PBEsol predicts that interstitial O at an asymmetric Σ75 (3 -4 0)/(2 -11 10) GB in fcc Rh, 52.2° (site at rank 1 of 164 in descending stability according to a machine-learned interatomic potential, solute atoms per area 0.92 nm⁻²) (remark: not checked against measurements) has an impurity segregation energy from the most stable site in the rhodium bulk (negative if the impurity is bound) of -2.03 eV.
PBEsol gives diffusive transport of carbon along the Rh(111)/TiN(111) coincidence interface (TiN terminated by Ti) (16:13 supercell match, relative rotation 13.9°, with the strain (-0.4% and -0.4%) applied to TiN) (remark: the same calculation in r2SCAN missed its lab check; an idealized interface; metastable, as the host can rebuild around the defect) an energy change on segregation from the lowest-energy site in bulk Rh (negative if energetically favourable) of -0.78 eV.
r2SCAN predicts that H diffusion along the coincidence interface of Rh(111) with Al-terminated α-Al2O3(0001) (3:1 supercell match, relative rotation 30°, with the strain (-2.2% and -2.2%) applied to Al2O3) (remark: this method missed its lab check; an idealized interface; the cell's two interfaces act on each other across the thin layer) has an energy change on segregation from the lowest-energy site in bulk Rh (negative if energetically favourable) of -0.01 eV.